Calculated properties

Q: What does r2SCAN give for Na2SrSn4 (C2/c)?
A: The density of states at the Fermi level with spin-orbit coupling is 0.08 per eV per atom.

Task: estimate the r2SCAN result for Ti3Mn2Ir (P4/mmm).
Answer: imaginary dielectric function ε2 (interband only) at 3 eV 27 and imaginary dielectric function ε2 (interband only) at 5 eV 13

Q: What does r2SCAN with spin–orbit coupling give for Cs2PdBrCl3 (Amm2)?
A: The band gap Eg including spin-orbit coupling (r2SCAN) is 1.76 eV.

Task: estimate the r2SCAN result for Sr2PtAuAl4 (Amm2).
Answer: computed electronic band gap Eg with SOC included 0.00 eV

Q: What does r2SCAN give for Y3NCl6 (P-1)?
A: The average volume per atom is 23.7 Å³/atom.

Q: What does r2SCAN+U give for Ca2NiNbO6 (P21/m)?
A: The net spin moment is 0.10 μ_B/atom.

Q: What does r2SCAN give for Ca3Ni4B4N3 (I4/mmm)?
A: The density of states at the Fermi level is 0.33 per eV per atom.

Task: estimate the r2SCAN result for Y2IrAg (P4/mmm).
Answer: density of states at the Fermi level 0.59 per eV per atom

Task: estimate the r2SCAN result for Sr2Pt4CuAs3 (P-4m2).
Answer: imaginary dielectric function ε2 (interband only) at 0.5 eV 32, imaginary dielectric function ε2 (interband only) at 0.75 eV 18, imaginary dielectric function ε2 (interband only) at 1 eV 16, imaginary dielectric function ε2 (interband only) at 1.25 eV 15, imaginary dielectric function ε2 (interband only) at 1.5 eV 16 and imaginary dielectric function ε2 (interband only) at 2 eV 16

Task: estimate the r2SCAN result for Zr3Rh2PdZnAl2 (Amm2).
Answer: resistivity × MFP, worst axis 40.0 ×10⁻¹⁶ Ω m²

Q: What does r2SCAN give for MnFe2Ge2 (Pmma)?
A: The largest spin magnetic moment in an atom-centered sphere is 3.51 μB and the E(best non-AM order) − E(best AM order) is -119 meV per magnetic atom.

Task: estimate the r2SCAN result for LaPt4Sn2 (I4/mcm).
Answer: resistivity × MFP, worst axis 25.7 ×10⁻¹⁶ Ω m²

Q: What does r2SCAN give for Ni9Ge4B2 (I-42m)?
A: The average volume per atom is 10.9 Å³/atom.

Task: estimate the r2SCAN+rVV10 result for Ba8Te4Se3S (R-3m).
Answer: effective mass of electrons 0.42 m_0

Q: What does r2SCAN+rVV10 shifted to the HSE06 gap give for Rb2PtI4 (I4/mmm)?
A: The no(589 nm) is 2.12 and the index of refraction for c-polarized light (589 nm) is 1.77.

Q: What does r2SCAN give for Sc2CoIr (P4/mmm)?
A: The PDOS(EF) of scandium 3d orbitals per eV per atom of Sc is 0.18, the PDOS(EF) of cobalt 3d orbitals per eV per atom of Co is 0.11 and the PDOS(EF) of iridium 5d orbitals per eV per atom of Ir is 0.12.

Task: estimate the r2SCAN+rVV10 shifted to the HSE06 gap result for C26H30N4O9 (C2).
Answer: refractive index (589 nm, 31° from c) 1.66, refractive index nb at 589 nm 1.72 and refractive index at 589 nm in a direction 42° from the a axis 1.88

Q: What does r2SCAN give for ZrAu6In (Pmm2)?
A: The resistivity × MFP, worst axis is 20.9 ×10⁻¹⁶ Ω m².

Q: What does r2SCAN shifted to the HSE06 gap with spin–orbit coupling give for Ca3BiBr3 (Pm-3m)?
A: The long-wavelength limit of the optical refractive index n∞ is 2.20, the ε_inf is 4.85, the real part of the complex refractive index at 589 nm is 2.53, the energy at which direct absorption first reaches 1 per micrometre is 1.92 eV, the computed absorption onset relative to the band gap is 0.01 eV and the energy at which direct absorption first reaches 10 per micrometre is 2.61 eV.

Q: What does r2SCAN shifted to the HSE06 gap give for CeCuSe2 (P21/c)?
A: The computed absorption onset relative to the band gap is 0.04 eV, the energy at which direct absorption first reaches 10 per micrometre is 2.61 eV, the direct optical absorption coefficient α at λ = 589 nm is 3.9 per μm and the ideal solar cell efficiency for a 0.5 μm thick absorber with direct absorption only is 26.9 %.

Q: What does r2SCAN give for Ti2Ir5ZnB2 (P4/mbm)?
A: The density of states at the Fermi level with spin-orbit coupling is 0.22 per eV per atom and the cohesive energy including spin-orbit coupling is 6.21 eV atom⁻¹.

Q: What does r2SCAN give for Cs3Nb5O14 (P31m)?
A: The electron effective mass in the ab plane is 1.1 m_0 and the electron effective mass along c is 35 m_0.

Task: estimate the r2SCAN result for YMn4Al8 (I4/mmm) (remark: With all its spins parallel, the crystal lies 20 meV per spin above this order in r2SCAN, which is far less than in the model. So its spins don't follow the model, and none of these values can be relied on).
Answer: average spin moment per Mn atom including induced moments 2.53 μB

Q: What does r2SCAN+rVV10 give for Ca(OH)Cl·4H2O (P-1)?
A: The effective mass of electrons is 0.51 m_0.